First-principles data

Task: estimate the r2SCAN result for Sn2Sc2Mg2O9 [No. 165].
Answer: formation energy -2.79 eV atom⁻¹

Q: What does r2SCAN give for Mo2Ti [No. 164]?
A: The average energy of a set of vacancies is 2.53 eV.

Q: What does r2SCAN give for alpha-zirconium (0001) [No. 194]?
A: The work function Φ is 4.24 eV.
Measurements on Zr (hcp, P63/mmc) find a work function of 4.1 eV (298.15 K).

Task: estimate the r2SCAN+rVV10 result for FeNiBiSbS2 [No. 4].
Answer: density 7.76 g/cm³, decomposition energy (negative if stable) 148 meV/atom, E_coh 3.78 eV atom⁻¹ and N(E_F) 0.32 per eV per atom

Q: What does r2SCAN give for Sn3Pb5La2 [No. 123]?
A: The G is 17 GPa and the Young's modulus E is 45 GPa.

Task: estimate the HSE06 result for Ta2La3LiO8F4 [No. 88].
Answer: calculated bandgap 6.57 eV

Q: What does r2SCAN+U give for Cu3CaO4 (110) [No. 223]?
A: The surface formation energy is 1.39 J/m2.

Q: What does a learned potential, on slabs that it relaxed and DFT didn't give for GeSiAs [No. 12]?
A: The weighted surface energy ⟨γ⟩ from the Wulff construction (slabs optimised with an ML potential, not with DFT) is 0.77 J/m2, the area fraction of the dominant facet family in the Wulff shape (MLIP-relaxed slabs, no DFT relaxation) is 35 %, the Wulff shape flatness (MLIP-relaxed slabs, no DFT relaxation) is 1.41, the Wulff shape elongation (MLIP-relaxed slabs, no DFT relaxation) is 1.27 and the Wulff particle sphericity Ψ (surface slabs relaxed by a machine-learning force field, not DFT) is 0.87.

Task: estimate the r2SCAN result for Ru2WTa4Mg4Na [No. 123].
Answer: formation energy -0.16 eV atom⁻¹

Task: estimate the r2SCAN+rVV10 result for AlTlS2 [No. 15].
Answer: volume 24.5 Å^3/atom

Task: estimate the r2SCAN+rVV10 result for NaSr2NiCl3 [P4/mmm].
Answer: net spin moment 0.00 μB per atom

Q: What does r2SCAN+D4 give for Hf2N3H2 [P63/mmc]?
A: The G is 61 GPa and the Young's modulus E is 147 GPa.